Zr2TiIn in P4/mmm, Ta substituting for Zr, 1 in 16 by r²SCAN+SOC -> mean density of states in a window of roughly ±0.4 eV centred on E<sub>F</sub> 1.048 states/eV per atom
tetragonal Ir<sub>4</sub>InSe<sub>8</sub> in I-4m2, Ru atom occupying an Ir lattice site (Ru<sub>Ir</sub>), 1 in every 8 substituted by r²SCAN+SOC -> mean density of states in a window of roughly ±0.4 eV centred on E<sub>F</sub> 0.391 states/eV per atom
Ta8VCrC8 in P4/m by GAM -> mean density of states in a window of roughly ±0.4 eV centred on E<sub>F</sub> 0.372 states/eV per atom, spin polarization P close to the Fermi level -6.97 %, maximum site-projected spin moment 2.514 μ_B
monoclinic LaZnAl in C2/m, neutral Zn antisite on the Al site (Zn<sub>Al</sub>), 24 atoms per supercell by HSE06 -> mean density of states in a window of roughly ±0.4 eV centred on E<sub>F</sub> 0.375 states/eV per atom
hexagonal SrAg<sub>3</sub>Al<sub>2</sub> in P6/mmm, Mg atom occupying an Ag lattice site (Mg<sub>Ag</sub>), 1 in every 18 substituted by r2SCAN -> mean density of states in a window of roughly ±0.4 eV centred on E<sub>F</sub> 0.419 states/eV per atom
tetragonal Ca<sub>3</sub>PdAg<sub>2</sub> in P4/mmm, Au atom occupying a Pd lattice site (Au<sub>Pd</sub>), 1 in every 4 substituted by PBEsol -> mean density of states in a window of roughly ±0.4 eV centred on E<sub>F</sub> 0.573 states/eV per atom
monoclinic SrIrZnO<sub>5</sub> in C2/c, Cd atom occupying a Zn lattice site (Cd<sub>Zn</sub>), 1 in every 4 substituted by BEEF-vdW -> mean density of states in a window of roughly ±0.4 eV centred on E<sub>F</sub> 0.456 states/eV per atom, spin polarization P close to the Fermi level -0.89 %, M<sub>tot</sub> per cell 9.407 μ_B, maximum site-projected spin moment 1.199 μ_B
hexagonal Ru<sub>5</sub>Si<sub>3</sub> in P6<sub>3</sub>/mcm, neutral missing Si atom (V<sub>Si</sub>), 32 atoms per supercell by HSEsol -> mean density of states in a window of roughly ±0.4 eV centred on E<sub>F</sub> 0.471 states/eV per atom
tetragonal Ru<sub>2</sub>NiAl<sub>2</sub> in I4mm, neutral Al antisite on the Ru site (Al<sub>Ru</sub>) (next to 8 Al, 1 Ni and 5 Ru), 25 atoms per supercell by PBEsol -> mean density of states in a window of roughly ±0.4 eV centred on E<sub>F</sub> 0.906 states/eV per atom
trigonal Sc<sub>3</sub>IrGa<sub>5</sub> in P31m, neutral Ir antisite on the Sc site (Ir<sub>Sc</sub>), 27 atoms per supercell by r2SCAN -> mean density of states in a window of roughly ±0.4 eV centred on E<sub>F</sub> 0.345 states/eV per atom
NbS in P3m1, Bi substituting for Nb, 1 in 18 by HISS -> mean density of states in a window of roughly ±0.4 eV centred on E<sub>F</sub> 0.502 states/eV per atom
hexagonal MnNi<sub>6</sub>Zn in P-6m2, neutral missing Ni atom (V<sub>Ni</sub>) (site 2 of 2), 24 atoms per supercell by PBEsol -> mean density of states in a window of roughly ±0.4 eV centred on E<sub>F</sub> 1.173 states/eV per atom, spin polarization P close to the Fermi level -13.90 %, M<sub>tot</sub> per cell 16.33 μ_B, maximum site-projected spin moment 3.122 μ_B
tetragonal CuInSn<sub>2</sub> in P4/mmm by MGGAC -> mean density of states in a window of roughly ±0.4 eV centred on E<sub>F</sub> 0.404 states/eV per atom
orthorhombic nickel trialuminide (NiAl<sub>3</sub>) in Pmmm by PBEsol -> mean density of states in a window of roughly ±0.4 eV centred on E<sub>F</sub> 0.379 states/eV per atom
monoclinic Ag<sub>2</sub>AsS<sub>3</sub> in Cm, Cl atom occupying a S lattice site (Cl<sub>S</sub>) (next to 2 Ag and 2 As), 1 in every 15 substituted by HSE06 (remark: doubtful: the cell isn't fully relaxed) -> mean density of states in a window of roughly ±0.4 eV centred on E<sub>F</sub> 0.000 states/eV per atom
hexagonal Mg<sub>3</sub>Pt<sub>3</sub>In<sub>2</sub> in P6<sub>3</sub>/mcm, neutral Mg antisite on the In site (Mg<sub>In</sub>), 32 atoms per supercell by PBEsol -> mean density of states in a window of roughly ±0.4 eV centred on E<sub>F</sub> 0.371 states/eV per atom